Calculated properties

| formula | symmetry | method | result |
|---|---|---|---|
| PaNiBaS$_{3}$ | Cmcm, no. 63 | HSE06 | calculated minimum direct energy gap 0.59 eV |
| NbLiFr$_{2}$Se$_{4}$ | Fddd, no. 70 | r2SCAN+rVV10 | nearest-neighbour bond length d(Nb–Se) 2.40 Å; nearest-neighbour bond length d(Li–Se) 2.56 Å; nearest-neighbour bond length d(Fr–Se) 3.75 Å |